Calculated properties

crystal  system  method  remark  nuclear quadrupole coupling constant C_Q of ²H [MHz]  asymmetry parameter η of the electric field gradient tensor
low-density non-crystalline InGaZnO4 (mass density 4.75 g/cm³)  H atom (of a hydroxyl; nearest O at 0.967 and 2.21 Å; its O has Zn at 2.12 Å (which has 3 O), In at 2.18 Å (5 O), In at 2.32 Å (5 O)) at interstitial H (charge -1; as a hydroxyl; nearest metals In at 2.5 Å, Zn at 2.6 Å, In at 2.8 Å, Zn at 2.8 Å and Zn at 2.8 Å)  HSE06 on r2SCAN geometries  such values missed their lab check, which had only other elements; a learned potential made the glass; metals trap two of the electrons, and in HSE06 such forms are almost never as stable as charge +1; includes a lasting rearrangement of the glass  0.301  0.01